gaseous CF2ICF2I, name: tetrafluoro-1,2-diiodoethane by PBE0-D3(BJ)//ωB97X-D3(BJ) (remark: not checked against measurements) -> adiabatic ionization energy (rearranged cation) 9.27 eV, vertical electron affinity EA_v 0.82 eV, adiabatic EA with the anion optimized to a complex of weakly interacting fragments 2.06 eV, VDE of the anionic complex of weakly interacting fragments 3.33 eV
gaseous Al(iPr)2, name: diisopropylaluminium by r2SCAN-D4//ωB97X-D3(BJ) -> IP_ad 6.05 eV
gaseous Fe(CO)3(NCMe), name: (acetonitrile)tricarbonyliron by ωB97M-V//ωB97X-D3(BJ) (remark: not checked against measurements; a ground state's spin is unsure) -> IP_ad 5.84 eV
gaseous IrClBr, name: bromochloroiridium by B2GP-PLYP-D3(BJ)//ωB97X-D3(BJ) (remark: not checked against measurements; a ground state's spin is unsure) -> IP_ad 9.68 eV
gaseous Ga(NEt2), name: (diethylamido)gallium by PBE0-D3(BJ)//ωB97X-D3(BJ) (remark: not checked against measurements) -> IP_ad 7.10 eV
gaseous Mo(vinyl)F4, name: tetrafluoro(vinyl)molybdenum by ωB97M-V//ωB97X-D3(BJ) (remark: not checked against measurements) -> IP_ad 9.24 eV
gaseous AlMe2(NHMe), name: dimethyl(methylamido)aluminium by B2GP-PLYP-D3(BJ)//ωB97X-D3(BJ) (remark: not checked against measurements) -> IP_ad 8.21 eV
gaseous HfCl2(StBu), name: (tert-butanethiolato)dichlorohafnium by ωB97M-V//ωB97X-D3(BJ) (remark: not checked against measurements) -> adiabatic ionization energy (rearranged cation) 6.37 eV
gaseous Ru(tBu-dad), name: (1,4-di-tert-butyl-1,4-diazabutadiene)ruthenium by B2GP-PLYP-D3(BJ)//ωB97X-D3(BJ) (remark: not checked against measurements; a ground state's spin is unsure; spin-contaminated) -> IP_ad 5.31 eV
gaseous GeBrI, name: bromoiodogermylene by ωB97M-V//ωB97X-D3(BJ) (remark: not checked against measurements) -> IP_ad 9.26 eV, adiabatic electron affinity (EA_a) 1.77 eV
gaseous SFBr, name: bromofluorosulfur by B2GP-PLYP-D3(BJ)//ωB97X-D3(BJ) -> IP_ad 9.42 eV
gaseous SnCl(NMe2), name: chloro(dimethylamido)tin by ωB97M-V//ωB97X-D3(BJ) (remark: not checked against measurements; a structure keeps a stray imaginary mode) -> IP_ad 7.85 eV
gaseous RuOBr, name: bromooxoruthenium by CCSD(T)//ωB97X-D3(BJ) (remark: not checked against measurements; a ground state's spin is unsure) -> IP_ad 8.85 eV, vertical electron affinity EA_v 2.14 eV, adiabatic electron affinity (EA_a) 2.55 eV
gaseous NbEtF3, name: ethyltrifluoroniobium by ωB97M-V//ωB97X-D3(BJ) (remark: not checked against measurements) -> IP_ad 7.33 eV
gaseous ZrF(OH), name: fluoro(hydroxo)zirconium by ωB97M-V//ωB97X-D3(BJ) (remark: not checked against measurements; a ground state's spin is unsure) -> IP_ad 6.58 eV, vertical electron affinity EA_v 0.79 eV, adiabatic electron affinity (EA_a) 0.88 eV
gaseous Rh(CO)2, name: dicarbonylrhodium by PBE0-D3(BJ)//ωB97X-D3(BJ) (remark: not checked against measurements; a ground state's spin is unsure) -> IP_ad 7.86 eV